Compound & Space group & Method & Remark & Energy of mixing from RbBF4 and AgBF4 in the Cmcm structure [meV/atom] \\
\hline
RbAgB2F8 & Amm2 & r²SCAN & doubtful: the cell and its end members may not have kept one structure & 25.15 \\